Simulation summary

| crystal | symmetry | theory | volume per atom [Å³ per atom] |
|---|---|---|---|
| Ti3ZrSi3Ge | Pm, no. 6 | DFT (PBE) | 16.1 |